First-principles data

Within DFT-PBEsol, the band of the bend of H bonded to two Si (one mode per cell) at the reacting site after the step SiH2CH3* → SiH* + CH4(g) (at two bonded surface atoms (Si-SiH2CH3 and Si-H)) on otherwise H-terminated Si(110) (supercell cross-section 1.3 nm²) (remark: not checked against measurements; the product may have lower forms; rough, from few k-points) is found to have an in-plane IR intensity per cell (x + y) of 1000 km/mol.

The band of the O-H stretch of weakly hydrogen-bonded OH bonded to Si (the higher in wavenumber of 2 such; one mode per cell) at the reacting site after the step Hf-O-H* + ZrCl4 → Hf-O-ZrCl3* + HCl (earlier: HfCl4 binds at O-H and loses Cl as HCl, then H2O replaces the grafted group's Cl with OH, releasing HCl (three times)) on alpha-cristobalite SiO2 (101) surface carrying 4.9 × 10¹⁴ single silanols/cm² (supercell cross-section 1.6 nm²) was studied in rev-vdW-DF2 (remark: not checked against measurements; the product may have lower forms), where its absolute IR intensity A per cell (E-field perpendicular to the surface) equals 180 km/mol.

Within rev-vdW-DF2, the band of the bend of CH bonded to two C and Hf (the 4th highest in wavenumber of 5 such; 5 modes per cell) at the reacting site after the step N-H* + Hf(MeCp)2Me(OMe) → N-Hf(MeCp)2(OMe)* + CH4 on β-Si3N4(0001) with 6.0 NH2/nm² and 6.0 NH/nm² (supercell cross-section 1.5 nm²) (remark: not checked against measurements; the product may have lower forms) is found to have an absolute IR intensity A per cell (E-field perpendicular to the surface) of 31 km/mol.